We ran DFT-LDA on the (100) surface of Ga2Sn2Bi (P4/mbm) (4.3 Å film) (remark: doubtful: it includes the strain energy of another functional's geometry) and found that its surface energy per unit area is 0.50 J/m².
We ran GGA-PBEsol on the (101) face of Ba5Ag (P4/mmm) (8.1 Å film) and found that its surface energy per unit area is 0.43 J/m².
When the (100) face of MgZrAg (P4/nmm) (11.5 Å film) is calculated with rMS-RPBEl (remark: doubtful: it includes the strain energy of another functional's geometry), the surface energy per unit area is 1.33 J/m².
We ran SevenNet-0 (machine-learned potential) on the (001) face of PtBiSb (P213) (9.9 Å film) and found that its surface energy per unit area is 0.45 J/m².
When the (0001) surface of Ir3Rh3Pt (R-3) (8.8 Å film) is calculated with r²SCAN, the surface energy per unit area is 2.25 J/m².
When the (001) surface of TaPt2 (Pnma) (4.3 Å film) is calculated with r²SCAN, the surface energy per unit area is 2.12 J/m².
We ran DFT-LDA on the (100) face of B19 MoRh (13.1 Å film) (remark: doubtful: it includes the strain energy of another functional's geometry) and found that its surface energy per unit area is 2.80 J/m².
When the (11-20) face of V4AuSiC2 (P-6m2) (7.3 Å film) is calculated with rMS-RPBEl (remark: doubtful: it includes the strain energy of another functional's geometry), the surface energy per unit area is 2.61 J/m².
When the (001) face of MgPd2As (Cmcm) (14.4 Å film) is calculated with r²SCAN, the surface energy per unit area is 1.34 J/m².
We ran HSE on the (100) surface of Ca2MgSbBi (Cmc21) (9.4 Å film) and found that its surface energy per unit area is 0.78 J/m².
We ran PET-OMat-S (machine-learned potential) on the (001) face of ZrFe4Si2 (P42/mnm) (5.5 Å film) and found that its surface energy per unit area is 2.52 J/m².
We ran r²SCAN on the (100) surface of NbRhNi (Amm2) (13.5 Å film) and found that its surface energy per unit area is 2.47 J/m².
We ran DFT-LDA on the (100) face of iron platinum (FePt) (C2/m) (17.3 Å film) (remark: doubtful: it includes the strain energy of another functional's geometry) and found that its surface energy per unit area is 2.25 J/m².
We ran GGA-PBEsol on the (311) surface of purple plague (AuAl2) (Fm-3m) (12.7 Å film) and found that its surface energy per unit area is 1.64 J/m².
We ran N12 on the (001) face of strontium tellurate (SrTeO4) (C2/c) (8.2 Å film) and found that its surface energy per unit area is 0.79 J/m².
We ran r2SCAN+D3(BJ)-ATM on the (010) face of Ti3VC2N2 (Cm) (7.4 Å film) (remark: doubtful: it includes the strain energy of another functional's geometry) and found that its surface energy per unit area is 3.47 J/m².
We ran DFT-LDA on the (100) face of Mg4Zr5 (I4/mmm) (14.1 Å film) (remark: doubtful: it includes the strain energy of another functional's geometry) and found that its surface energy per unit area is 1.66 J/m².
We ran MACE-MPA-0 (machine-learned potential) on the (010) surface of LaO2 (Amm2) (3.7 Å film) and found that its surface energy per unit area is 0.69 J/m².
We ran PET-OMAD-S (machine-learned potential) on the (100) face of CaPdAgSi2 (I-4m2) (8.4 Å film) and found that its surface energy per unit area is 1.13 J/m².
When the (0001) face of manganese metal (Mn) (R-3m) (9.9 Å film) is calculated with optPBE-vdW (remark: doubtful: it includes the strain energy of another functional's geometry), the surface energy per unit area is 2.71 J/m².
We ran GGA-PBEsol on the (11-20) face of SrIr2CuGa4 (R-3m) (8.5 Å film) and found that its surface energy per unit area is 1.12 J/m².
When the (101) surface of CaScAu4 (P4/mmm) (13.3 Å film) is calculated with r²SCAN, the surface energy per unit area is 1.18 J/m².
When the (100) face of Hf2CoGe2 (P4/mbm) (12.4 Å film) is calculated with GGA-PBEsol, the surface energy per unit area is 1.92 J/m².
When the (110) face of Sc3Te2Se2 (C2/m) (11.1 Å film) is calculated with r²SCAN, the surface energy per unit area is 0.64 J/m².